Calculated properties

| Compound | Symmetry | System | Theory | Electronic band gap used (HSE06 hybrid functional, spin-orbit effects included) [eV] |
|---|---|---|---|---|
| Cu2ZnSiTe2Se2 | C2 | - | r2SCAN's bands fitted to HSE06's (with spin-orbit coupling) | 1.24 |
| anti-K2NiF4-type Bi₂Ca₄O | - | - | r2SCAN's bands fitted to HSE06's (with spin-orbit coupling) | 0.90 |
| rhombohedral ordered Mg₂Ge₀.₅Si₀.₅ | R-3m, rhombohedral | - | r2SCAN's bands fitted to HSE06's (with spin-orbit coupling) | 0.48 |
| hexagonal indium(II) sulfide | P6₃/mmc, hexagonal | - | r2SCAN's bands fitted to HSE06's (with spin-orbit coupling) | 1.63 |
| monoclinic GaAgTeS | Cc, monoclinic | - | r2SCAN's bands fitted to HSE06's (with spin-orbit coupling) | 1.58 |
| Bi2OF4 | C2/c | - | r2SCAN's bands fitted to HSE06's (with spin-orbit coupling) | 4.94 |
| tetragonal Ga₂SiS | I-42d, tetragonal | - | r2SCAN's bands fitted to HSE06's (with spin-orbit coupling) | 2.05 |
| CdSiAsP | I212121 | - | r2SCAN's bands fitted to HSE06's (with spin-orbit coupling) | 1.83 |
| tetragonal MgCu₂SiTe₄ | I-42m, tetragonal | - | r2SCAN's bands fitted to HSE06's (with spin-orbit coupling) | 1.36 |
| tetragonal CdAg₂GeSe₄ | I-4, tetragonal | temperature: 600, bands: hse06, carriers: electrons, doping: 19 | r2SCAN's bands fitted to HSE06's (with spin-orbit coupling) | 1.12 |
| half-Heusler AlLiSi | - | - | r2SCAN's bands fitted to HSE06's (with spin-orbit coupling) | 0.47 |
| tetragonal ordered ZnSn₀.₅Ge₀.₅P₂ | I-4, tetragonal | - | r2SCAN's bands fitted to HSE06's (with spin-orbit coupling) | 1.87 |
| tetragonal LiKTe | P4/nmm, tetragonal | - | r2SCAN's bands fitted to HSE06's (with spin-orbit coupling) | 3.40 |
| orthorhombic Y₂Se₂S | Immm, orthorhombic | - | r2SCAN's bands fitted to HSE06's (with spin-orbit coupling) | 1.84 |
| tetragonal Ga₂GeTe | I-42d, tetragonal | - | r2SCAN's bands fitted to HSE06's (with spin-orbit coupling) | 1.14 |
| cubic ordered ZnTe₀.₁₂₅Se₀.₈₇₅ | F-43m, cubic | - | r2SCAN's bands fitted to HSE06's (with spin-orbit coupling) | 1.89 |
| trigonal SnBi₄Te₇ | P-3m1, trigonal | - | r2SCAN's bands fitted to HSE06's (with spin-orbit coupling) | 0.11 |
| monoclinic Bi₂AsS₂ | C2/m, monoclinic | - | r2SCAN's bands fitted to HSE06's (with spin-orbit coupling) | 0.12 |
| Hg2WO4 | C2/c | temperature: 900, bands: hse06, carriers: holes, doping: 19 | r2SCAN's bands fitted to HSE06's (with spin-orbit coupling) | 2.76 |
| monoclinic tin hexaselenohypodiphosphate | P2₁/c, monoclinic | - | r2SCAN's bands fitted to HSE06's (with spin-orbit coupling) | 1.67 |
| Zn2TeSe | P-4m2 | - | r2SCAN's bands fitted to HSE06's (with spin-orbit coupling) | 1.73 |
| Mg3HgO4 | Pmn21 | - | r2SCAN's bands fitted to HSE06's (with spin-orbit coupling) | 2.54 |
| trigonal LiSbTeO₆ | P-31c, trigonal | - | r2SCAN's bands fitted to HSE06's (with spin-orbit coupling) | 4.36 |
| CdIn2GeN4 | I-42m | - | r2SCAN's bands fitted to HSE06's (with spin-orbit coupling) | 1.18 |